HSE06 on r2SCAN geometries predicts that an O atom (bonded to 3 In at 2.09 to 2.23 Å) in amorphous In-Ga-Zn oxide (In:Ga:Zn = 10:1:1) (defect-free, quenched sample 6) (remark: such values missed their lab check; a learned potential made the glass) has an electric quadrupole coupling constant C_Q of the O-17 nucleus of 5.71 MHz.
PBEsol on HSE06 geometries predicts that Sc on Hf's site next to a vacancy of O in monoclinic HfO2 [P21/c] (charge 0, spin 1/2, on the O site with 3 Hf at a mean 2.08 Å, about C1 symmetry, nucleus: Hf with 6 O at 2.03 to 2.22 Å, with the most spin) has a local spin population from Voronoi analysis of 0.272 electrons.